With r2SCAN meta-GGA, we obtain for a Sb_Ti center in AlN₂Ti (space group No. 141) (chemically ordered alloy) a Bader charge of Sb of 2.63 e, a magnetic moment of Sb of 0.01 μB, a relaxation volume of 6.6 Å³ and a shortest Sb-N distance of 2.05 Å.
Calculations on a Hᵢ center in GaSb-I (charge +1, atom: Sb with 1 H at 1.76 Å and 3 Ga at 2.67 Å, 1.8 Å from the defect) with r2SCAN meta-GGA yield a Bader charge of Sb (ground state) of 0.07 e and a change in the Bader charge of Sb (from the perfect crystal) of 0.38 e.
With r2SCAN meta-GGA, we obtain for Sb on Ti's site in amorphous Ru50Ti50 (mean over sites) (remark: a learned potential made the glass) a Bader charge of Sb of -0.18 e, a Bader volume of Sb of 19.0 Å³, a magnetic moment of Sb of 0 μB and a distance from Sb to its nearest atom of 2.61 Å.
Calculations on Sb on Nb's site in NbN (space group P-6m2) with r2SCAN meta-GGA yield a Bader charge of Sb of 0.92 e, a magnetic moment of Sb of 0 μB, a relaxation volume of 5.2 Å³, a shortest Sb-N distance of 2.38 Å and a shortest Sb-Nb distance of 2.91 Å.